| compound | system | method | remark | result |
|---|---|---|---|---|
| inward diffusion of N at the Si-terminated (021) facet of C49-TiSi2 | axes a < c < b, 1.2 N atoms/nm², from its most stable site up to 2.37 Å deep to that 2.37 to 4.73 Å deep | BEEF-vdW on rescaled rev-vdW-DF2 geometries | not checked against measurements; the real surface would probably be partly covered by its own adatoms | overall energy barrier without zero-point correction 1.54 eV |
| (110)-oriented MgF2 surface | ligand transfer F* + AlCl(CH3)2 → CH3* + AlFCl(CH3), which hands CH3 to a top Mg atom (originally bonded to 5 F), A = 1.58 nm² per surface cell | RPBE//r²SCAN+rVV10 | r2SCAN+rVV10 missed its lab check on barriers; a higher saddle may lie on the way; a lower path may exist; the barrier may be largely the molecule's release from another site; the product has a lower form; the saddle may be that of another motion | overall energy barrier, desorption included (largest energy rise from any state to any later state) 2.94 eV |
| Si0.5Ge0.5(100)-2×1 capped with one F per dimer atom | etch step (*Si)SiF3 + F(g) → *Si• + SiF4(g) (F• breaking the last Si-Si back bond; once the site has reacted with 2 F2), site where one silicon atom initially binds three fluorine atoms at 1.56, 1.58 and 1.59 Å and a second silicon at 2.34 Å, in-plane cell area 1.22 nm² | HSE06-D3(BJ)//r²SCAN+rVV10 | this method missed its lab check on barriers; its electronic state is in doubt; no saddle was found; one random arrangement of the alloy; semilocal DFT tends to lower or remove radicals' barriers | overall energy barrier, desorption included (largest energy rise from any state to any later state) 0.46 eV |
| fluorinated (-111) surface of monoclinic HfO2 with 18.3 F atoms per nm² | ligand transfer F* + SiBr4 → Br* + SiFBr3, which hands Br to a top Hf atom (originally bonded to 5 F and 3 O), A = 1.31 nm² per surface cell | HSE06-D3(BJ)//r²SCAN+rVV10 | r2SCAN+rVV10 missed its lab check on barriers; a higher saddle may lie on the way; a lower path may exist; the product has a lower form; the starting site has a lower form; the surface is metastable, as it has a lower form | overall energy barrier, desorption included (largest energy rise from any state to any later state) 1.70 eV |
| bare α-Al2O3(1-102) | etch step (*F)2(*O)(*OH)2AlF → the surface without it + AlF3(g) (AlF3 leaving; once the site has reacted with 3 HF), 1.22 nm² cell | r²SCAN+rVV10 | not checked against measurements; it's only for a move to another site; other bonds change too; the saddle may be that of another motion | overall activation energy (maximum energy rise from any state to any later state, desorption included) 4.37 eV |
| α-cristobalite SiO2(101) with 4.9 Si-H per 100 Å² | etch step (*O)3SiH + HF(g) + H2O(g) → (*O)2SiHF + *OH + H2O(g) (HF breaking the Si-O back bond, with H2O as the proton's relay), 1.63 nm² slab model | HSE06-D3(BJ)//r²SCAN+rVV10 with a CCSD(T) cluster correction | r2SCAN+rVV10 missed its lab check on barriers; a better way to the gas may need less | overall activation energy (maximum energy rise from any state to any later state, desorption included) 1.06 eV |
| (110)-oriented ZnF2 surface | ligand transfer F* + HCOOH → HCOO* + HF, which hands HCOO to a top Zn atom (originally bonded to 5 F), A = 1.65 nm² per surface cell | HSE06-D3(BJ)//r²SCAN+rVV10 | r2SCAN+rVV10 missed its lab check on barriers; the product has a lower form | overall energy barrier, desorption included (largest energy rise from any state to any later state) 1.15 eV |
| β-ZrF4(-111) | ligand transfer F* + SOCl2 → Cl* + SOFCl, which hands Cl to a top Zr atom (originally bonded to 6 F), 1.80 nm² cell | r²SCAN+rVV10 | this method missed its lab check on barriers; includes a rearrangement after desorption; the barrier may be largely the molecule's release from another site | overall energy barrier, desorption included (largest energy rise from any state to any later state) 1.42 eV |